Simulation summary

Ba2GeSi [Amm2] / r²SCAN / resistivity times mean free path along worst axis: 172 ×10⁻¹⁶ Ω m²
Hf$_2$CuSi$_4$ [No. 63] / r²SCAN / resistivity times mean free path along worst axis: 52.5 ×10⁻¹⁶ Ω m²
TaNb$_2$Zn [No. 99] / r²SCAN / resistivity times mean free path along worst axis: 10.7 ×10⁻¹⁶ Ω m²
ordered W$_{0.25}$Mo$_{0.75}$ [No. 65] / r²SCAN / resistivity times mean free path along worst axis: 7.56 ×10⁻¹⁶ Ω m²
Ta$_2$NiAs [No. 38] / r²SCAN / resistivity times mean free path along worst axis: 16.9 ×10⁻¹⁶ Ω m²
CaCo$_2$In$_3$ [No. 63] / r²SCAN / resistivity times mean free path along worst axis: 26.0 ×10⁻¹⁶ Ω m² / spin polarisation of current: 56 %
YHfNi$_2$ [No. 123] / r²SCAN / resistivity times mean free path along worst axis: 13.5 ×10⁻¹⁶ Ω m²
Pt$_{15}$CuZn$_4$ [No. 123] / r²SCAN / resistivity times mean free path along worst axis: 9.28 ×10⁻¹⁶ Ω m²
Sc7Cu2Se2 [Imm2] / r²SCAN / resistivity times mean free path along worst axis: 90.5 ×10⁻¹⁶ Ω m² / spin polarisation of current: 18 %
HfCoP [P21/m] / r²SCAN / resistivity times mean free path along worst axis: 53.6 ×10⁻¹⁶ Ω m²
V3W3Mo2 [Immm] / r²SCAN / resistivity times mean free path along worst axis: 11.8 ×10⁻¹⁶ Ω m²
V2PdC [R-3m] / r²SCAN / resistivity times mean free path along worst axis: 17.8 ×10⁻¹⁶ Ω m²
Mg2Co3Si [R-3m] / r²SCAN / resistivity times mean free path along worst axis: 17.0 ×10⁻¹⁶ Ω m²
Ta$_2$NbRu [No. 123] / r²SCAN / resistivity times mean free path along worst axis: 11.2 ×10⁻¹⁶ Ω m²
Ca$_3$PdPt [No. 14] / r²SCAN / resistivity times mean free path along worst axis: 46.4 ×10⁻¹⁶ Ω m²
LaRuAsF [No. 129] / r²SCAN / resistivity times mean free path along worst axis: 65.2 ×10⁻¹⁶ Ω m² / spin polarisation of current: 4 %
Zr$_8$In$_2$C$_3$N$_3$ [No. 164] / r²SCAN / resistivity times mean free path along worst axis: 67.0 ×10⁻¹⁶ Ω m²
Zr$_4$Ni$_2$Ga$_5$ [No. 10] / r²SCAN / resistivity times mean free path along worst axis: 29.0 ×10⁻¹⁶ Ω m²
Y3Au8Al3 [C2/m] / r²SCAN / resistivity times mean free path along worst axis: 27.0 ×10⁻¹⁶ Ω m²
Ba3LaSn2O9 [P-3m1] / r²SCAN / resistivity times mean free path along worst axis: 94.4 ×10⁻¹⁶ Ω m² / spin polarisation of current: -99 %
Nb3Rh2In3 [P-62m] / r²SCAN / resistivity times mean free path along worst axis: 29.7 ×10⁻¹⁶ Ω m²
Sr$_3$LaMg$_8$ [No. 160] / r²SCAN / resistivity times mean free path along worst axis: 24.8 ×10⁻¹⁶ Ω m²
Sr$_3$Ni$_2$P$_3$ [No. 63] / r²SCAN / resistivity times mean free path along worst axis: 133 ×10⁻¹⁶ Ω m²
ScZrPdAu [No. 25] / r²SCAN / resistivity times mean free path along worst axis: 25.0 ×10⁻¹⁶ Ω m²